Simulation summary

Compound, System, Method, Remark, Result
TiN(111)/Hf0.5Zr0.5O2 (orthorhombic)/TiN(111) + 5.6 O/nm², "N on O's site (1.3 Å outside the electrode's outer plane that the polarization points away from; nearest its centre are N at 0.0 Å, Ti at 2.1 Å and Ti at 2.1 Å) in a stack", PBEsol on r²SCAN geometries, atoms' shifts narrowly missed their lab check; one small model of the interface; the oxide has a head-to-head domain wall, "mean initial-state Ti 2p core-electron binding energy shift (ΔCEBE) induced by the defect on 3 atoms lying 2.1 Å from its centre -0.05 eV; defect-induced Zr 3d BE shift in the initial-state approximation (one atom, 2.1 Å from the defect center) -0.44 eV; mean initial-state O 1s core-electron binding energy shift (ΔCEBE) induced by the defect on 2 atoms lying 2.9 Å from its centre -0.08 eV; defect-induced initial-state N 1s binding-energy shift averaged over 2 atoms 3.0 Å from the defect center (lower-valued of 2 site types at that distance) -0.02 eV; initial-state ΔBE(N 1s) due to the defect (single atom, higher ΔBE of 2 site types 3.0 Å from defect center) 0.02 eV; mean initial-state O 1s core-electron binding energy shift (ΔCEBE) induced by the defect on 5 atoms lying 3.0 Å from its centre -0.05 eV"
a-HfO2/a-SiO2 capacitor with TiN(001) top and bottom electrodes and an extra 1.7 O atoms per nm², "N vacancy (in the electrode's outer plane against the amorphous HfO2; nearest its centre are Ti at 2.1 Å, Ti at 2.2 Å and Ti at 2.2 Å) in a stack", PBEsol on r²SCAN geometries, "atoms' shifts narrowly missed their lab check; one small model of the interface; the stack has a lower, rebuilt form", "defect-induced Ti 2p BE shift in the initial-state approximation (one atom, 2.1 Å from the defect center) -0.13 eV; defect-induced ΔEB(Ti 2p) (initial state, one atom 2.2 Å from the defect center, lower of 2 distinct values there) -0.30 eV; defect-induced Ti 2p XPS binding energy shift in the initial-state approximation, averaged over the 2 atoms forming the higher-valued of 2 sets located 2.2 Å from the center of the defect -0.23 eV; defect-induced Ti 2p BE shift in the initial-state approximation (one atom, 2.3 Å from the defect center) -0.26 eV; defect-induced O 1s BE shift in the initial-state approximation (one atom, 2.8 Å from the defect center) 0.15 eV; defect-induced initial-state N 1s binding-energy shift averaged over 3 atoms 2.9 Å from the defect center (lower-valued of 2 site types at that distance) 0.02 eV"